Crystal & Symmetry & Case & Functional & Result \\
\hline
HfBaCCl(11-20) surface & R3m, rhombohedral & film 5.4 angstroms in thickness & GGA-PBE & mean distance to the closest neighbouring atom 2.355 Å; distance between the top and bottom atomic planes of the slab 5.970 Å; shortest interatomic distance d_min 2.061 Å \\
Ni3P2Cl2(010) surface & C2/m, monoclinic & film 7.9 angstroms in thickness & GGA-PBE & mean distance to the closest neighbouring atom 2.194 Å; distance between the top and bottom atomic planes of the slab 7.905 Å; shortest interatomic distance d_min 2.141 Å \\
h-Al2Ti(010) surface & - & film 12.1 angstroms in thickness & GGA-PBEsol & mean distance to the closest neighbouring atom 2.710 Å; distance between the top and bottom atomic planes of the slab 10.28 Å; shortest interatomic distance d_min 2.665 Å \\
α-NaVO3 & C2/c & (001) surface, 5.5 Å film & GGA-PBEsol & mean distance to the closest neighbouring atom 1.800 Å; distance between the top and bottom atomic planes of the slab 5.984 Å; shortest interatomic distance d_min 1.605 Å \\
VTaS5 & Pmm2, orthorhombic & sheet, 2 layers thick & PBE+D3(BJ) & mean distance to the closest neighbouring atom 2.236 Å; thickness d from the bottommost to the topmost atom 14.64 Å; average interlayer spacing 8.423 Å \\
trigonal indium sulphide & P-3m1, trigonal & sheet, 1-layer & PBE+D3(BJ) & mean distance to the closest neighbouring atom 2.583 Å; thickness d from the bottommost to the topmost atom 6.047 Å; cell parameter a 3.801 Å \\
BaN2 (barium diazenide) & C2/c, monoclinic & (010) surface plane, film 4.4 angstroms in thickness & r²SCAN & mean distance to the closest neighbouring atom 1.719 Å; distance between the top and bottom atomic planes of the slab 2.866 Å; shortest interatomic distance d_min 1.224 Å \\
Sn2Si3CGe4(010) surface & Cm, monoclinic & film 3.9 angstroms in thickness & GGA-PBE & mean distance to the closest neighbouring atom 2.228 Å; distance between the top and bottom atomic planes of the slab 3.492 Å; shortest interatomic distance d_min 1.788 Å \\
TiCoNiAl & P4mm & (110) surface, 6.3 Å film & GGA-PBE & mean distance to the closest neighbouring atom 2.457 Å; distance between the top and bottom atomic planes of the slab 4.347 Å; shortest interatomic distance d_min 2.368 Å \\
Ge2SeTe & Pmc21, orthorhombic & sheet, 1-layer & r²SCAN+rVV10 & mean distance to the closest neighbouring atom 2.590 Å; thickness d from the bottommost to the topmost atom 2.708 Å; cell parameter a 4.024 Å; cell length b 4.444 Å \\
Ni3Cd2Sn2 & C2/m & (001) surface, 9.8 Å film & GGA-PBE & mean distance to the closest neighbouring atom 2.565 Å; distance between the top and bottom atomic planes of the slab 8.251 Å; shortest interatomic distance d_min 2.475 Å \\
ZnTe (zinc telluride) & F-43m, cubic & (110) surface plane, film 8.6 angstroms in thickness & GGA-PBEsol & mean distance to the closest neighbouring atom 2.581 Å; distance between the top and bottom atomic planes of the slab 6.871 Å; shortest interatomic distance d_min 2.573 Å \\